Simulation summary

Calculations on the Mg$_2$LaPt(010) surface (Cmcm, #63) (film thickness 10.3 Å) with r2SCAN meta-GGA yield a surface energy of 0.9 J m⁻².
Calculations on the (100) facet of K2 O4 Pt1 Rb1 (I-4m2) (9.5 Å film) with DFT (PBEsol) yield a surface energy of 0.5 J m⁻².
With DFT (PBEsol), we obtain for the Li$_5$NBr$_2$(010) surface (Immm, #71) (film thickness 14.9 Å) a surface energy of 0.4 J m⁻².
With r2SCAN+SOC, we obtain for the (100) surface of Mg2Ru2P (P4/mbm) (12.0 Å film) a surface energy of 1.9 J m⁻².
With DFT-LDA, we obtain for the Y$_5$Bi$_4$Se(110) surface (I4/m, #87) (film thickness 6.9 Å) (remark: doubtful: it includes the strain energy of another functional's geometry) a surface energy of 1.0 J m⁻².
With PET-OMat-S (machine-learned potential), we obtain for the FePt$_2$Ni$_2$(11$\bar{2}$0) surface (R3m, #160) (film thickness 6.6 Å) a surface energy of 2.2 J m⁻².
Calculations on the NbW$_3$Mo(010) surface (Fmm2, #42) (film thickness 4.5 Å) with r2SCAN meta-GGA yield a surface energy of 3.1 J m⁻².
With SCAN+rVV10, we obtain for the (001) surface of SrCa3Rh (P-1) (21.1 Å film) (remark: doubtful: it includes the strain energy of another functional's geometry) a surface energy of 0.5 J m⁻².
With DFT-LDA, we obtain for the Ti$_2$Pt$_2$Pd(100) surface (P4/mbm, #127) (film thickness 10.9 Å) (remark: doubtful: it includes the strain energy of another functional's geometry) a surface energy of 2.6 J m⁻².
Calculations on the Ti$_2$Cr$_2$CN$_3$(11$\bar{2}$0) surface (R$\bar{3}$m, #166) (film thickness 5.9 Å) with DFT (PBEsol) (remark: doubtful) yield a surface energy of 2.4 J m⁻².
With DFT (PBEsol), we obtain for the Ba$_2$Cu$_2$BiS$_5$(010) surface (C2/m, #12) (film thickness 8.1 Å) a surface energy of 0.5 J m⁻².
Calculations on the CoNi$_4$(10$\bar{1}$1) surface (R$\bar{3}$m, #166) (film thickness 8.5 Å) with DFT (PBEsol) yield a surface energy of 2.8 J m⁻².
With optB86b-vdW, we obtain for the HfZn$_8$(110) surface (I4/mmm, #139) (film thickness 11.7 Å) (remark: doubtful: it includes the strain energy of another functional's geometry) a surface energy of 1.1 J m⁻².
Calculations on the TiGa$_2$F$_8$(010) surface (C2/m, #12) (film thickness 10.3 Å) with HSE06 hybrid DFT yield a surface energy of 0.3 J m⁻².
Calculations on the V$_4$W$_3$Mn(110) surface (P4/mmm, #123) (film thickness 10.6 Å) with r2SCAN meta-GGA yield a surface energy of 3.1 J m⁻².
With MACE-MPA-0 (machine-learned potential), we obtain for the Sr$_3$CaS$_4$(110) surface (P4/mmm, #123) (film thickness 14.7 Å) a surface energy of 0.4 J m⁻².
Calculations on the PtNiAgAl$_3$(11$\bar{2}$0) surface (P3m1, #156) (film thickness 4.3 Å) with PET-OMat-S (machine-learned potential) yield a surface energy of 1.3 J m⁻².
Calculations on the (010) surface of Nb2Mo3Si10 (Fmmm) (8.0 Å film) with optB88-vdW (remark: doubtful: it includes the strain energy of another functional's geometry) yield a surface energy of 2.1 J m⁻².
With HSE06 hybrid DFT, we obtain for the Fe$_2$Pd$_8$Al(100) surface (C2/m, #12) (film thickness 13.2 Å) (remark: doubtful: it includes the strain energy of another functional's geometry) a surface energy of 1.6 J m⁻².
Calculations on the (010) surface of Co3NiCu3 (Imm2) (7.0 Å film) with PET-OMat-S (machine-learned potential) yield a surface energy of 2.1 J m⁻².
Calculations on the ZrNb$_2$C$_2$(100) surface (Immm, #71) (film thickness 4.8 Å) with r2SCAN meta-GGA yield a surface energy of 3.2 J m⁻².
Calculations on the HfSi$_2$C$_3$(100) surface (Imm2, #44) (film thickness 8.0 Å) with DFT (PBEsol) yield a surface energy of 2.1 J m⁻².
With r2SCAN meta-GGA, we obtain for the MgHf$_2$C(11$\bar{2}$0) surface (R3m, #160) (film thickness 9.8 Å) a surface energy of 2.0 J m⁻².
With MACE-MPA-0 (machine-learned potential), we obtain for the Ni$_3$Au$_2$In$_2$(0001) surface (R$\bar{3}$m, #166) (film thickness 13.3 Å) a surface energy of 1.0 J m⁻².